Within RPBE-D3//r2SCAN+rVV10, C2H4 adsorbed at the bare (101) facet of anatase-phase TiO2 (0.86 intact molecules per nm²) is found to have an adsorption energy, negative when adsorption is favourable of -0.52 eV. atomic Cl adsorbed on Sc/Si-terminated ScSi(010) (axes c < a < b) was studied in rev-vdW-DF2 (remark: this method missed its lab check; the program warned about an electronic state), where its surface binding energy of the adsorbate, Eb (negative if bound) equals -4.83 eV and its formation energy relative to HCl(g) and H2(g) equals -2.56 eV. Within optB88-vdW//rev-vdW-DF2, CH3N(CH3)CH2C(CH3)O adsorbed on the Al/Ni-terminated NiAl(110) surface (remark: the same calculation in rev-vdW-DF2 missed its lab check) is found to have a surface binding energy of the adsorbate, Eb (negative if bound) of -1.70 eV and a formation energy referenced to gas-phase CH4, H2O, NH3 and H2 of 3.64 eV. Within HSE06-D3//r2SCAN+rVV10, H2S on clean Si(111)-(2×2) with adatoms and rest atoms (0.65 intact molecules per nm²) (remark: the same calculation in r2SCAN+rVV10 missed its lab check; at best metastable, as a reacted form is lower in r2SCAN+rVV10) is found to have an adsorption energy, negative when adsorption is favourable of -0.43 eV. tBuSH adsorbed on α-cristobalite SiO2(101) with 4.9 single silanols per nm² (0.61 intact molecules per nm²) was studied in r2SCAN+rVV10 (remark: this method missed its lab check), where its adsorption energy, negative when adsorption is favourable equals -0.63 eV. Within r2SCAN+rVV10//rev-vdW-DF2, CH3CHNCH3 adsorbed on Ni/Si-terminated NiSi(111) (remark: the same calculation in rev-vdW-DF2 missed its lab check) is found to have a surface binding energy of the adsorbate, Eb (negative if bound) of -2.52 eV and a formation energy E_f with respect to gaseous CH4, NH3 and H2 of 1.39 eV. Within RPBE//rev-vdW-DF2, H2 adsorbed on Ru(0001) precovered with 0.6 cymene per nm² (1.59 nm² cell, cymene: p-cymene) (remark: the same calculation in rev-vdW-DF2 missed its lab check on clean surfaces) is found to have a surface binding energy of the adsorbate, Eb (negative if bound) of -0.24 eV. Within RPBE//rev-vdW-DF2, CH3NH2* on the N-terminated ε-TaN(10-11) surface (remark: the same calculation in rev-vdW-DF2 missed its lab check) is found to have a surface binding energy of the adsorbate, Eb (negative if bound) of -1.25 eV and a formation energy E_f with respect to gaseous CH4, NH3 and H2 of -0.09 eV. Within vdW-DF2, HfCp2Me2 adsorbed on bare Co(0001) (1.19 intact molecules per nm²) (remark: the same calculation in r2SCAN+rVV10 missed its lab check) is found to have an adsorption energy, negative when adsorption is favourable of -0.65 eV. Within RPBE//rev-vdW-DF2, SiHCl3 adsorbed on the Si/Ti-terminated Ti5Si3(0001) surface (remark: the same calculation in rev-vdW-DF2 missed its lab check; its magnetic state may differ from rev-vdW-DF2's; the program warned about an electronic state) is found to have a surface binding energy of the adsorbate, Eb (negative if bound) of -1.41 eV and a formation energy E_f with respect to gaseous HCl, SiH4 and H2 of -3.55 eV. HNEtMe adsorbed on bare α-Al2O3(0001) (0.73 intact molecules per nm²) was studied in RPBE-D3//r2SCAN+rVV10, where its adsorption energy, negative when adsorption is favourable equals -2.09 eV. Within rev-vdW-DF2//r2SCAN+rVV10, acetylacetone (enol) adsorbed on AlN(0001), with NH2 on three in four of the top Al atoms and NH3 on the rest (coverage 1.00 per nm², intact) (remark: not checked against measurements; the slab has an unscreened polarization field) is found to have an adsorption energy, negative when adsorption is favourable of -0.52 eV.